DFT results

We ran r2SCAN+rVV10 on orthorhombic MgRuB (Fddd, no. 70) and found that its shear elastic modulus is 64 GPa and its elastic modulus (E) is 171 GPa.

We ran r2SCAN+rVV10 on triclinic Cs8Cu16V7MoSe32 (P1, no. 1) and found that its shear elastic modulus is 10 GPa and its elastic modulus (E) is 27 GPa.

We ran r2SCAN on monoclinic AgMnF5 (C2/c, no. 15) and found that its shear elastic modulus is 13 GPa and its elastic modulus (E) is 35 GPa.

We ran r2SCAN on hexagonal Gd2Ru3Al (P63/mmc, no. 194) and found that its shear elastic modulus is 40 GPa and its elastic modulus (E) is 110 GPa.